First-principles data

r2SCAN with HSE06's shift run on a-As28Te42Se30 (at.%) (remark: a learned potential made the glass) finished: refractive index at 1550 nm = 3.925
r2SCAN with HSE06's shift run on amorphous Ge20P10Se52Te18 (remark: a learned potential made the glass) finished: refractive index at 1550 nm = 2.832